{"compound": "enargite-type copper selenophosphate", "system": "(001) in-plane biaxial strain of -1%", "method": "r2SCAN meta-GGA", "E(ε) − E(0) [meV/atom]": 2.034, "average of the two in-plane principal stresses (tension taken as positive) [GPa]": -1.473}
{"compound": "C10H8N2", "space_group": "P21/c, no. 14", "system": "at 4.5 GPa", "method": "BEEF-vdW", "conduction-band effective mass [m_e]": 4.08}
{"compound": "HfSn4Se10", "space_group": "P-3m1, no. 164", "system": "(0001) in-plane biaxial strain of -1.5%", "method": "rev-vdW-DF2", "hole conductivity effective mass (directional harmonic mean) [m_e]": 0.287, "E(ε) − E(0) [meV/atom]": 4.552, "average of the two in-plane principal stresses (tension taken as positive) [GPa]": -1.871}
{"compound": "Ga2In4AsSb5", "space_group": "Pmm2, no. 25", "method": "r2SCAN meta-GGA", "Hill shear modulus [GPa]": 25.85, "VRH Young's modulus [GPa]": 65.53, "Poisson's ratio (Voigt–Reuss–Hill average)": 0.268, "Vickers hardness H_V from an empirical formula [GPa]": 3.903, "polycrystalline P-wave velocity [km s⁻¹]": 3.827, "transverse elastic wave velocity in the polycrystal [km s⁻¹]": 2.155}